DFT results

- wurtzite GaN (space group P63mc), interstitial Ru, charge +1, spin 1/2, about Cs symmetry, nucleus: Ga with 4 N at 1.83 to 2.08 Å and 1 Ru at 2.28 Å, 2.28 Å from the atom with the most spin: DD-PBE0 on HSE06 geometries (remark: this charge is never the stable one) ⁶⁹Ga quadrupole coupling constant -69.7 MHz, Voronoi spin population of the atom -0.003 electrons
- Sc/Cl co-substituted polar orthorhombic ZrO₂, Sc at 6.25% of the cation sublattice and Cl at 3.12% of the anion sublattice, fully relaxed (zero stress), one Zr₃₀Sc₂O₆₂Cl₂ SQS realization, single ferroelectric domain, Voigt axes 1 ∥ long lattice vector and 3 ∥ P counted from fluorite: HSE06 (remark: not checked against measurements) elastic tensor component C44 83 GPa, elastic tensor component C55 73 GPa, elastic tensor component C66 110 GPa
- Mg transport along the (112̄2)/[11̄00] symmetric tilt grain boundary in hexagonal close-packed Ru: RPBE (remark: the same calculation in r2SCAN missed its lab check) substitutional Mg energy relative to the most stable Mg site there 0.00 eV, relative energy of the substitutional Mg–vacancy pair on Ru sites, referenced to the most stable Mg state there 1.78 eV
- cubic In₂O₃, Mg_In-V_In complex, energetically preferred configuration in each charge state: HSE06 (remark: the supercell may bias an open shell's anisotropy; not checked against measurements) variation in defect formation energy with Fermi level at the top of the valence band, charge state -1, isotropic volume change of -1.5% -36 meV, variation in defect formation energy with Fermi level at the top of the valence band, charge state -1, isotropic volume change of +1.5% 10 meV, change in defect formation energy at -2% biaxial strain in the (001) plane, most favorable orientation, charge state -1, Fermi level at the VBM -214 meV, change in defect formation energy at +2% biaxial strain in the (001) plane, most favorable orientation, charge state -1, Fermi level at the VBM -162 meV, change in defect formation energy at -1% strain under uniaxial stress along [110] for charge state -1, most favorable orientation, Fermi level at the VBM -91 meV, change in defect formation energy at +1% strain under uniaxial stress along [110] for charge state -1, most favorable orientation, Fermi level at the VBM -49 meV
- c-Si, gold substitutional paired with vanadium at an interstitial site, N↑ − N↓ equivalent to 2 μB at q = 0 and 3 μB at q = -1: r²SCAN (remark: this method missed its lab check) trap level E_t − E_v (0/-) 0.59 eV, trap depth E_c − E_t (0/-) 0.19 eV
- amorphous In-Ga-Zn oxide (In:Ga:Zn = 5:1:6), Zn atom (bonded to 4 O; 3.82 Å from the defect) at an O vacancy (charge +2; the missing O was bonded to 2 In and 2 Zn; nearest metals Zn at 2.1 Å, In at 2.2 Å, In at 2.6 Å, Zn at 2.8 Å and Zn at 3.1 Å): HSE06 on r2SCAN geometries (remark: such values missed their lab check; a learned potential made the glass) ⁶⁷Zn quadrupolar coupling constant C_Q -11.2 MHz
- a-InZnO (In:Zn = 1:3), Zn atom (bonded to 4 O; 2.75 Å from the defect) at interstitial H (charge -1; as H on metal; nearest metals In at 1.8 Å, Zn at 2.5 Å, Zn at 2.6 Å, Zn at 2.7 Å and Zn at 3.2 Å): HSE06 on r2SCAN geometries (remark: such values missed their lab check; a learned potential made the glass; usually not the lowest form at this charge) ⁶⁷Zn quadrupolar coupling constant C_Q -22.5 MHz
- Y_Ta substitutional defect in amorphous Ta₅₀N₃₂O₁₈, sample mean, one value per site: RPBE on r2SCAN geometries (remark: not checked against measurements; a learned potential made the glass; only 2 sites gave a value; sites were chosen for an easy hop of the host's atom) E_b(solute–V_Ta), neighbouring pair, positive for attraction 0.43 eV, Q − Q_self for the vacancy hop, with Ta as the self-diffusing atom (barrier difference less binding) -1.86 eV
- β-Si₃N₄(101̄0) covered with NH₂ (4.5 nm⁻²) and NH (4.5 nm⁻²), band of the antisymmetric deformation of CH3 bonded to Si (6 modes per cell) at the reacting site after the step N-H* + SiMe3(NMe2) → N-SiMe3* + HNMe2, cell covering 1.3 square nanometres: rev-vdW-DF2 (remark: not checked against measurements; the product may have lower forms) IR intensity per cell with the field normal to the surface 5.5 km/mol
- boron-doped amorphous silica (4 B per 15 Si, Si₃₀B₈O₇₂ supercell), one N2 molecule, at one cell's bottleneck, in a ring of 7 Si, 3 B and 10 O atoms, centred 2.42 Å from the nearest atom of the undisturbed glass, closest contact N to B 2.66 Å: rev-vdW-DF2 on r2SCAN+rVV10 geometries (remark: not checked against measurements; the glass is a bond-switching model) permeation barrier (highest point on the lowest-barrier path through the glass, relative to the free gas) 0.47 eV, bottleneck energy of the easiest diffusion path through the glass, relative to the most stable site 0.79 eV
- OH-terminated α-cristobalite SiO₂(101) with 4.9 single Si-OH groups per nm², band of the Si-O stretch of O bonded to Hf and Si (mixed with the Hf-O stretch of O bonded to Hf and Si; one mode per cell) at the reacting site after the step O-H* + HfCp2Cl2 → O-Hf(C5H5)2Cl* + HCl, cell covering 1.6 square nanometres: rev-vdW-DF2 (remark: such values missed their lab check in r2SCAN+rVV10; the product may have lower forms) harmonic vibrational wavenumber ν̃ 1014 cm⁻¹
- cristobalite-like GeSe₂ (space group #122), Er replacing Ge, at chemical potentials of 0 eV (Er) and 0 eV (Ge) with respect to the elemental reference phases: r2SCAN+rVV10 with HSE06 band edges (remark: not converged with the cell's size; the guest's 4f shell is frozen; not checked against measurements) defect formation energy at the valence band maximum (q = +1) -2.69 eV, defect formation energy at the valence band maximum (q = -1) -1.61 eV, formation energy for E_F in the middle of the band gap -2.80 eV
- reaction HfCp2Cl2* → HfCp2Cl* + Cl* on Si-terminated HfSi(210) (axes b < c < a): r2SCAN+rVV10//rev-vdW-DF2 (remark: this method puts whole depositions too far uphill) energy of reaction with all species adsorbed separately 0.12 eV
- reaction Hf(CH3O)(MeCp)2(CH3)* → Hf(CH3O)(MeCp)2* + CH3* on Hf/N-terminated HfN(100): harmonic transition-state theory on optB88-vdW//rev-vdW-DF2 (remark: the same calculation in rev-vdW-DF2 missed its lab check on barriers; DFT didn't follow the whole path) lg(k_fwd/s⁻¹) at 200 °C 3.5, lg(k_fwd/s⁻¹) at 300 °C 5.0, lg(k_fwd/s⁻¹) at 400 °C 6.0, log10 of the reverse rate constant in s⁻¹ at 300 °C, per site at unit coverages 3.4, log10 of the reactive uptake coefficient per gas-surface collision at T = 300 °C 0.0
- bare NiAl(110), ordered monolayer of the alkyne C20H38 (R-C≡CH → RCC* + ½ H2, R = octadecyl): r2SCAN+rVV10 on rev-vdW-DF2 geometries (remark: this kind of calculation missed its lab check) preferred areal density based on per-molecule energy (3.46 versus 4.33) 4.33 molecules/nm²
- the gas-phase oxidative addition Rh(MeCp) + CH3OH → RhH(CH3O)(MeCp): ωB97M-V//ωB97X-D3(BJ) (remark: this method missed its lab check on activation energies) enthalpy barrier at 298 K with respect to the free reactants on the triplet potential energy surface 46.6 kJ mol⁻¹